DFT results

When Cr(BF4)F [C2/c] is calculated with r2SCAN+U, the ρ is 2.73 g cm⁻³ and the formation energy ΔEcp relative to the most competing phases is -4 meV atom⁻¹.
When a (010) slab of MgAl2SiN4 [Pmn21] is calculated with r2SCAN meta-GGA, the surface energy σ is 2.14 J m-2.
We ran r2SCAN meta-GGA on Fe7Al12 [P-1] and found that its ρ is 4.61 g cm⁻³, its formation energy ΔEcp relative to the most competing phases is 23 meV atom⁻¹, its cohesive energy Ec is 4.22 eV per atom and its DOS at the Fermi level is 0.38 per eV per atom.
We ran r2SCAN meta-GGA on magnesium sulfate (MgSO4) [Cmcm] and found that its E_f is -2.12 eV per atom. As measured, it has a formation enthalpy of -1284.9 kJ/mol (298 K).
When a (001) slab of Co13Ni2 [P-1] is calculated with r2SCAN meta-GGA, the surface energy σ is 2.40 J m-2.
We ran r2SCAN meta-GGA on ScNi3Si2 [C2/m] (remark: the magnetic order is undecided) and found that its magnetic moment is 0.04 μB/atom.
We ran AFQMC on cohesion (with the RPA's size correction) on Ba2MgSeO6 [Fm-3m] and found that its AFQMC cohesive energy is 4.76 eV per atom and its correlation share of E_coh is 47 %.
When Cs4Co3F10 [Cmce] is calculated with HSE06 hybrid DFT, the highest magnetic moment on any atom is 2.65 Bohr magnetons and the magnetization is 0.00 T.
When Sr2CuO4 [I4/mmm] is calculated with r2SCAN+DMFT at 600 K, the magnetic-ion character at the poorer band edge in DMFT, set to 0 if gapless or if a wide band determines the gap is 0.00 %.
When GeAs4Te7 [P-3m1] is calculated with r2SCAN+D4, the volume is 28.0 A^3/atom.
When a (311) slab of rock-salt manganese telluride is calculated with r2SCAN meta-GGA (remark: perhaps lowered by a distortion), the surface energy σ is 0.38 J m-2.
We ran PBEsol+DMFT at 600 K with a fixed double counting on TiFeAs [P-62m] and found that its magnetic-ion character at the poorer band edge in DMFT, set to 0 if gapless or if a wide band determines the gap is 0.00 %.
When CdAlAsS [R3m] is calculated with r2SCAN+rVV10, the magnetic moment is 0.00 μB/atom.
When CaZnSiO4·H2O [Cc] is calculated with r2SCAN+rVV10, the shear modulus is 47 GPa and the elastic modulus (E) is 121 GPa.
When gadolinium ditelluride (GdTe2) [P4/nmm] is calculated with r2SCAN meta-GGA (remark: the magnetic order is undecided), the magnetic moment is 0.00 μB/atom.
When Mn4Al3 [C2/m] is calculated with r2SCAN meta-GGA, the bulk modulus B0 is 74 GPa.
When cesium hexachloromolybdate(IV) (Cs2MoCl6) [I4/mmm] is calculated with r2SCAN meta-GGA, the magnetic moment is 0.00 μB/atom.
We ran DFT (PBEsol) on YCo2GaC [Cmcm] and found that its volume is 13.3 A^3/atom.
We ran r2SCAN+rVV10 on Rb2AgVSe4 [Fddd] and found that its magnetic moment is 0.00 μB/atom.
We ran r2SCAN meta-GGA on TlNbSe2 [P-6m2] and found that its ρ is 7.50 g cm⁻³, its formation energy ΔEcp relative to the most competing phases is 37 meV atom⁻¹, its cohesive energy Ec is 4.21 eV per atom and its DOS at the Fermi level is 0.51 per eV per atom.
When CeFe3B2 [Cmmm] is calculated with r2SCAN with spin-orbit coupling, self-consistent, the magnetic anisotropy constant K (r²SCAN, self-consistent) is 0.49 MJ/m³ and the MCA energy per magnetic atom calculated self-consistently with r²SCAN is 0.071 meV.
When Zr7Ir3 [P63mc] is calculated with r2SCAN meta-GGA, the theoretical electronic band gap is 0.00 eV.
We ran diffusion Monte Carlo on cohesion (with LDA's fixed nodes, against r2SCAN+rVV10) on NaLi2BP2O8 [P-1] and found that its change in cohesive energy on going from DFT to diffusion QMC is -0.12 eV per atom.
We ran r2SCAN meta-GGA on a (112) slab of NbRh [P4/mmm] and found that its E_vac − EF is 3.86 eV.
When Ti2VC3 [P-3m1] is calculated with r2SCAN meta-GGA, the ρ is 5.22 g cm⁻³, the formation energy ΔEcp relative to the most competing phases is 15 meV atom⁻¹, the cohesive energy Ec is 6.99 eV per atom and the DOS at the Fermi level is 0.35 per eV per atom.
We ran r2SCAN+U on K2Zr2O5 [Pnna] and found that its magnetic moment is 0.00 μB/atom.
We ran r2SCAN meta-GGA on a (001) slab of Ba2O(SO4) [C2/m] and found that its surface energy σ is 0.32 J m-2.
We ran r2SCAN+rVV10 on AgMgGaSe3 [Cm] and found that its theoretical electronic band gap is 0.74 eV.
When a (110) slab of B2 TiCo is calculated with r2SCAN meta-GGA, the surface energy σ is 2.30 J m-2.
We ran r2SCAN meta-GGA on a (210) slab of gadolinium ruthenate (Gd2Ru2O7) [Fd-3m] (remark: may be polar) and found that its surface energy σ is 1.72 J m-2.
We ran r2SCAN+U on SrCuF4 [I4/mcm] and found that its magnetic moment is 0.00 μB/atom.
We ran r2SCAN meta-GGA on Ru3Pt [P-6m2] and found that its E_f is 0.00 eV per atom.